crystal  system  functional  minimum Br–Ga interatomic distance in charge state +2 [Å]  distance of the Br atom from the lattice site, charge +2 [Å]  minimum Br–Ga interatomic distance in charge state +1 [Å]  distance of the Br atom from the lattice site, charge +1 [Å]  minimum Br–Ga interatomic distance in charge state 0 [Å]  distance of the Br atom from the lattice site, charge 0 [Å]
GaP  phosphorus-site bromine (BrP)  DD-RSH-CAM  2.65  0.05  2.65  0.08  2.62  0.18